| crystal | symmetry | functional | n(Al 3p) per atom summed over filled states | E_F-referenced center of mass of the occupied Al 3p partial DOS [eV] |
|---|---|---|---|---|
| La2Pt4Al5 | Fmmm | r²SCAN | 2.2 | -3.56 |